Computed values

hybrid DFT (HSE06) predicts that substitutional zirconium on the calcium site (ZrCa) in Sr-Ca-Rh compound SrCa3Rh [R-3m] (1 out of 21) has a substitution energy E_sub of 0.50 eV. hybrid DFT (HSE06) gives Al2SSe2(010) [Imm2] (slab thickness = 11.3 Å) a ⟨dNN⟩ of 2.258 Å, a slab thickness d between the centres of the outermost atoms of 10.93 Å and a minimum interatomic distance of 2.177 Å. SCAN predicts that monoclinic BaBiO3 [C2/m] has a mean density of states in a window of roughly ±0.4 eV centred on EF of 0.055 states/eV per atom. DFT (LDA) gives Pb2Sn2SeTe3(100) [C2/m] (slab thickness = 14.5 Å) an electron affinity (EA) of 4.31 eV. DFT (r2SCAN) gives Si4C3Ge(110) [Pmc2_1] (slab thickness = 8.6 Å) an E_surf of 1.57 J/m². vdW-DF-cx predicts that the (110) surface of Sb2OS2 [Cmc21] (11.1 Å film) has an electron affinity (EA) of 4.02 eV. WC predicts that the Rh-Cu compound RhCu5 [Pm] has a mean density of states in a window of roughly ±0.4 eV centred on EF of 0.576 states/eV per atom. hybrid DFT (HSE06) gives a neutral gallium self-interstitial (Ga_i) in indium gallium aluminum nitride (InGa3Al2N6) [C222] (24 atoms per supercell, pure elements as reference) (remark: doubtful: it includes the strain energy of another functional's geometry) an E_form of 8.44 eV. r²SCAN0 gives K2Na2PdPtAs4 [C2/m] (remark: doubtful: the k-points may have missed a band edge, or a crossing of bands) a calculated band gap Eg of 2.14 eV. DFT (r2SCAN) predicts that the (010) surface of CoNi2Te2 [Ibam] (5.2 Å film) has an E_surf of 0.38 J/m². DFT (LDA) predicts that B1 KCl has a bulk modulus B0 of 24 GPa. Experimentally, it has a bulk modulus of 17.4 GPa (NaCl structure, 298 K, adiabatic). PET-MAD-S 1.6 (machine-learned potential) predicts that neutral nitrogen in an interstitial position (N_i) in Ti-Ru-Cu compound Ti5Ru4Cu [P4/m] (30 atoms per supercell, pure elements as reference) has an E_form of -1.61 eV. hybrid DFT (HSE06) predicts that Hg2Zn2SeTe3 [P3m1] has a calculated direct band gap of 0.318 eV and a harmonic average of the effective mass of holes over crystal directions of 0.148 m_e. hybrid DFT (HSE06) gives a neutral Si vacancy (site 3 of 9) in SnGe2Si13 [Cm] (32-atom cell, from the pure elements) (remark: doubtful: it includes the strain energy of another functional's geometry) an E_form of 3.91 eV. MACE-MPA-0 (machine-learned potential) gives Pb2HgO2Cl2 [C2/m] a bulk modulus B0 of 34 GPa. r²SCAN+SOC gives a neutral tin-on-titanium antisite defect (SnTi) (next to 2 Sn and 10 Ti) in Ti-Sn compound Ti8Sn [I4/mmm] (27-atom simulation cell) a mean density of states in a window of roughly ±0.4 eV centred on EF of 1.142 states/eV per atom. AM05 gives neutral lithium in an interstitial position (Li_i) in yttrium aluminum oxide (Y3AlO6) [R-3] (40-atom simulation cell) (remark: doubtful) a total magnetic moment per cell of 0.400 μ_B and a largest atomic spin magnetic moment of 0.036 μ_B. DFT (r2SCAN) gives Pb4SnSSe4(100) [I4/m] (slab thickness = 9.5 Å) a ⟨dNN⟩ of 2.803 Å, a slab thickness d between the centres of the outermost atoms of 8.571 Å and a minimum interatomic distance of 2.767 Å. hybrid DFT (HSE06) gives a neutral Ga vacancy in orthorhombic Ga2Se3 [Imm2] (45-atom cell) (remark: doubtful) a total magnetic moment per cell of 1 μ_B. DFT (r2SCAN) gives Ti2Cr2C3N(11-20) [R-3m] (slab thickness = 4.4 Å) an E_vac − EF of 4.18 eV. HISS gives Al2PAs [I-42d] a calculated band gap Eg of 2.47 eV. DFT (PBEsol) predicts that the (001) surface plane of Ta-Pt-Ni compound Ta2Pt4Ni3 [C2/m] (slab thickness = 15.1 Å) has an E_vac − EF of 4.92 eV. hybrid DFT (HSE06) predicts that a (110) film of CoGaGe (about 10 Å thick (on the ordered crystal's own axes)) has an E_vac − EF of 4.71 eV. DFT (PBEsol) predicts that Zn substituting for Ga in Pt4GaSn [P4/mmm] (1 in 4) has a substitution energy E_sub of 1.02 eV.